First-principles data

crystal, symmetry, theory, remark, result, measured
cubic Y2BaO4, Fd-3m, DFT (r2SCAN), -, directionally averaged hole effective mass (harmonic mean) 1.434 m0; Hill shear modulus 33.86 GPa; E_Hill 92.28 GPa; elastic modulus C11 138.3 GPa; elastic modulus C12 98.73 GPa; elastic modulus C44 48.49 GPa, "Y2BaO4 (orthorhombic, Pnma): Young's modulus 108 GPa"
tetragonal TaYO4, I41/amd, TASK, doubtful, directionally averaged hole effective mass (harmonic mean) 2.337 m0, -
monoclinic Ac4Mg4Ge4I3Br, Pm, rev-vdW-DF2, -, directionally averaged hole effective mass (harmonic mean) 0.558 m0; mixing energy relative to MgAcGeBr and MgAcGeI in the R-3m structure 1.783 meV per atom, -
trigonal Sn2ZrS6, P-31m, mTASK, -, directionally averaged hole effective mass (harmonic mean) 1.202 m0, -
monoclinic Hg2SeS, P21/m, r2SCAN+D3(BJ), doubtful, directionally averaged hole effective mass (harmonic mean) 0.736 m0, -
orthorhombic AgCuSb2S4, Pmn21, DFT (r2SCAN), -, directionally averaged hole effective mass (harmonic mean) 0.762 m0; mixing energy relative to CuSbS2 and AgSbS2 in the Pnma structure 6.612 meV per atom, -
rhombohedral HfZn2SiO6, R3, DFT (PBEsol), doubtful: two programs disagree under PBEsol, directionally averaged hole effective mass (harmonic mean) 2.883 m0, -
trigonal CdPb2STe2, P-3m1, DFT (r2SCAN), -, directionally averaged hole effective mass (harmonic mean) 0.588 m0, -
orthorhombic AgNa2AsS4, Pmn21, DFT (PBEsol), -, directionally averaged hole effective mass (harmonic mean) 1.100 m0; median of the optical transition energies 5.071 eV; mixing energy relative to Ag3AsS4 and Na3AsS4 in the Pmn21 structure 4.082 meV per atom, -
tetragonal SnBe2GeP4, I-4, DFT (PBEsol), -, directionally averaged hole effective mass (harmonic mean) 0.238 m0; Hill shear modulus 56.68 GPa; E_Hill 138.7 GPa; elastic modulus C11 138.6 GPa; elastic modulus C12 56.71 GPa; elastic modulus C13 55.48 GPa, -
monoclinic In2ZnSeS3, Cm, hybrid DFT (HSE06), -, directionally averaged hole effective mass (harmonic mean) 0.469 m0; mixing energy relative to ZnIn2Se4 and ZnIn2S4 in the P-42m structure 2.967 meV per atom, -
rhombohedral AgRb5As2, R-3m, DFT-LDA, doubtful: the gap is so narrow that the bands may be inverted, directionally averaged hole effective mass (harmonic mean) 1.096 m0, -